Computed values

crystal & symmetry & case & method & remark & result \\
\hline
ferroelectric orthorhombic HfO2 & - & W incorporated on the Hf sublattice (W_Hf), charge -3, spin 1/2, about C1 symmetry, nucleus: Hf with 8 O at 2.03 to 2.86 Å, 3.7 Å from the atom with the most spin & HSE & the electron may be partly the host's own & N↑ − N↓ in the atom's Voronoi cell 0.005 electrons; d-projected spin magnetization within the atom's PAW sphere 0.004 electrons \\
low quartz (SiO2) & - & interstitial Ir atom (Ir_i), charge 0, spin 1/2, about C1 symmetry, nucleus: Si with 4 O at 1.61 to 1.63 Å, 2.67 Å from the atom with the most spin & r2SCAN on HSE06 geometries & - & N↑ − N↓ in the atom's Voronoi cell 0.000 electrons \\
tetragonal ZrSiO4 & I41/amd & H–H complex (H_i–H_i), charge +1, spin 1/2, about C1 symmetry, nucleus: Si with 4 O at 1.60 to 1.69 Å, 3.87 Å from the atom with the most spin & r2SCAN on HSE06 geometries & this charge is never the stable one & N↑ − N↓ in the atom's Voronoi cell 0.001 electrons \\
Si & - & F–Se complex (F_i–Se_Si), charge 0, spin 1/2, about Cs symmetry, nucleus: Si with 1 F at 1.62 Å and 3 Si at 2.32 to 2.33 Å, 4.44 Å from the atom with the most spin & PBEsol on HSE06 geometries & probably depends on the cell's size; sensitive to the k-mesh & N↑ − N↓ in the atom's Voronoi cell 0.020 electrons \\